DFT results

Calculations on a surface O atom (bonded to 3 Hf, and to Al of the adsorbate; 2.5 Å below the adsorbate-free surface's top heavy atom) beside intact adsorbed AlHMe2 on a-HfO₂ (6.7 OH/nm²) (surface coverage 0.84 nm⁻²) with HSE06 ΔSCF on r²SCAN+rVV10 geometries (remark: its lab check passed, but had no case like this; one small patch, and a learned potential made the glass) yield an O 1s BE (vs. E_vac of the adsorbate-free surface, one-point calibration to experiment) of 535.09 eV and an E_B(O 1s) − E_B(substrate O 1s) of 0.75 eV.